DFT results

Task: estimate the r²SCAN result for Ag1 Li1 N2 Pb1 [P4̄m2].
Answer: volume 15.2 Å³ per atom

Q: What does PET-OMat-S (machine-learned potential) give for Sb2 Sr1 V1 [I4/mmm] (remark: not the ground state)?
A: The volume is 27.2 Å³ per atom.